| Formula | Symmetry | Method | Median-to-maximum ratio of the plasma frequencies along the three principal axes | Solar absorptance of a flat surface [%] | T_vis (daylight, 200 nm thick film) [%] | −ε′/ε″ (555 nm) | Optical reflectivity at a wavelength of 555 nm [%] | Reflectance difference between polarizations at 555 nm [points] |
|---|---|---|---|---|---|---|---|---|
| RuCu2Zn5 | I4/mmm | r²SCAN | 1 | 42 | 0.00 | 0.00 | 54 | 14 |